DFT results

HSE gives an ultrathin sheet of NiCO$_5$ (P1) (1-layer slab) (remark: doubtful: the run may have ended in a false, metastable or unconverged electronic or spin state) a mean electron mass of 3.10 m_e.
HSE06+D3(BJ) predicts that an ultrathin sheet of GeBiTe$_3$ (P$\bar{3}$1m) (2L) has a mean electron mass of 0.11 m_e.
GGA-PBEsol gives KBiSSe (R3m) a mean electron mass of 0.20 m_e.
PBEsol+D3 gives an ultrathin sheet of LiCN$_4$H$_2$O (P$\bar{1}$) (2L) a mean electron mass of 4.20 m_e.
r2SCAN+D3(BJ) predicts that AgAlSiTe$_4$ (I$\bar{4}$) has a mean electron mass of 0.49 m_e.
GGA-PBEsol gives KBiSeTe (R3m) a mean electron mass of 0.15 m_e.
mBEEF predicts that Ge$_2$O$_3$ (R$\bar{3}$) has a mean electron mass of 1.32 m_e.
HSE gives NaCd$_2$InS$_4$ (I$\bar{4}$2m) a mean electron mass of 0.21 m_e.